Simulation summary

crystal & system & functional & remark & result \\
\hline
the reaction Rh(acac)(cod)* + O* → Rh(CH3C(O)CHC(CH2)O)(cod)* + OH* on Rh(211) & acac: acetylacetonate, cod: 1,5-cyclooctadiene & optB88-vdW//rev-vdW-DF2 & this method puts whole depositions too far uphill & reaction energy E$_{rxn}$, non-interacting separate adsorbates -1.03 eV \\
amorphous SiBCN with 8 at.% H (Si$_{28}$B$_{24}$N$_{54}$C$_8$H$_{10}$ model) & reaction B-C + NH3 → B-NH2 + H-C of one molecule with one B-C bond, for cleavage of one typical 1.55 Å bond between the attacked B center with 2 N and 1 C ligands and a leaving C shared by 2 B and 2 Si at 99, 111 and 118 degrees to that bond & rev-vdW-DF2 on r2SCAN+rVV10 geometries & the same calculation in r2SCAN+rVV10 missed its lab check on reaction energies; the glass is a bond-switching model; this glass's gap and easiest reactions may be those of defects & E(product) − E(empty glass) − E(free molecule) 0.05 eV \\
decomposition of adsorbed CCHCHCCHC to adsorbed CHCCHCHC and adsorbed atomic carbon on the Ru(10-11) surface & - & r2SCAN+rVV10//rev-vdW-DF2 & not checked against measurements & reaction energy E$_{rxn}$, non-interacting separate adsorbates -0.14 eV \\
the reaction C2H4* → CH2CH* + H* on Co/Si-terminated CoSi(100) & - & RPBE//rev-vdW-DF2 & not checked against measurements & reaction energy E$_{rxn}$, non-interacting separate adsorbates 0.27 eV \\
amorphous SiO$_2$ with 4.1 OH/nm² & reaction [C4H10O3P]* + Ru(tmm)(CO)3 → [C4H10O3P]Ru(tmm)(CO)2* + CO (Ru(tmm)(CO)3 = tricarbonyl(trimethylenemethane)ruthenium) at a full inhibitor layer of butylphosphonic acid (bound by BuPO3H2 + OH* → PC4H10O3* + H2O; 3.4 per nm²), simulation cell cross-section 1.45 nm² & r2SCAN+rVV10 & not checked against measurements; one patch of a glass that a learned potential made; the slab has a lower form & ΔE, separated reactants → adsorbed products 0.57 eV; ΔE$_{rxn}$ (separated reactants → separated products) 0.86 eV \\
the reaction TiI4* → TiI3* + I* on Si-terminated C49-TiSi2(021) (axes a < c < b) & - & rev-vdW-DF2 & this method puts whole depositions too far uphill; the surface itself rearranges & reaction energy E$_{rxn}$, non-interacting separate adsorbates -0.66 eV \\
Si$_2$Cl$_6$(a) → SiCl$_2$SiCl$_3$(a) + Cl(a) on Si-terminated t-MoSi$_2$(112) predosed to a coverage of 9.7 O atoms/nm² & cell cross-section 1.24 nm^2 & RPBE//rev-vdW-DF2 & not checked against measurements; the surface itself rearranges; the layer rearranges into a lower form than its reference; the layer has a lower arrangement that the search missed; the search may have missed a lower arrangement of the layer; may include a further rebuilding of the surface & reaction energy E$_{rxn}$, non-interacting separate adsorbates -0.90 eV \\
pristine Mo(110) & reaction Mo(MeCp)(CO)2(NO) → O* + C8H7MoNO2* (Mo(MeCp)(CO)2(NO) = dicarbonyl(methylcyclopentadienyl)(nitrosyl)molybdenum) at a full inhibitor layer of (dimethylamino)trimethylsilane (bound by SiMe3(NMe2) → SiC5H14N* + ½ H2; 2.0 per nm²), less one molecule per cell,, simulation cell cross-section 1.54 nm² & rev-vdW-DF2//r2SCAN+rVV10 & not checked against measurements & ΔE, separated reactants → adsorbed products -8.94 eV \\